Calculated properties

- HgZnBe₂Te₄ (space group I4̄), Hᵢ: r²SCAN+rVV10, against HSE06's band edges donor ionization energy 1.20 eV, acceptor level position above Ev 0.93 eV, min(ET − EV, EC − ET) for the deepest defect level 0.93 eV, H⁺ interstitial formation energy at the valence band edge 1.20 eV
- Ba₈Cu₄(BO₄)(AsO₄)₆(ClO₄) (space group Pm): r²SCAN+U magnetic moment 0.00 Bohr magnetons per atom